DFT results

According to PBEsol on HSE06 geometries, the V_O-F_O associate in low quartz (SiO2) (charge 0, spin 1/2, about C1 symmetry, nucleus: O with 2 Si at 1.61 Å, 3.47 Å from the atom with the most spin) has an isotropic part of the ¹⁷O hyperfine tensor of -12.2 MHz, a uniaxial hyperfine constant b of the oxygen-17 nucleus (A∥ = a + 2b) of -2.94 MHz, a nuclear quadrupole coupling constant of ¹⁷O of -5.28 MHz and a Voronoi spin population of the atom of 0.038 electrons.